Calculated properties

## Ti₂ZnTe₄ (space group C2/m, #12)
N12 results
formation energy from the elements: -0.6 eV per atom

## Pb₂HgMgAs₄ (space group I-4, #82)
MACE-MPA-0 (machine-learned potential) results
formation energy from the elements: 0.0 eV per atom